{"formula": "F1 Ni1 O3 Sr2", "sg": "I4mm", "xc": "HSE06", "max abs(m) in Ni atomic spheres [μB]": 1.01, "max abs(m) in O atomic spheres [μB]": 0.11}